monoclinic ordered HfS₁.₂Se₀.₈ (C2/m), ultrathin sheet, layer count 2 by HSE06+D3(BJ) → calculated smallest direct gap 1.733 eV, direction-averaged hole mass m_h (harmonic mean) 0.231 m_e
BaVO3Cl (Pnma), I substituting for Cl, 1 in 8 by DFT-HSE06 → unit-cell edge length a 10.64 Å, lattice parameter b 5.277 Å, lattice parameter c 7.505 Å, mean dopant–neighbour distance over the 6 closest atoms 3.291 Å, lattice volume change on a per-atom basis 2.134 %
orthorhombic BSb₂Ti₂Zr₄ (Amm2) by DFT-r2SCAN → ΔH_f -0.70 eV/atom
orthorhombic Au₂Ba₂Sn (Immm), (010) surface plane, 6.4 Å slab by r2SCAN+SOC (remark: doubtful: it includes the strain energy of another functional's geometry) → surface formation energy 0.39 J m⁻²